With r2SCAN, we obtain for Ba5Ag6 [#65] a total magnetic moment per atom of 0.00 μB/atom.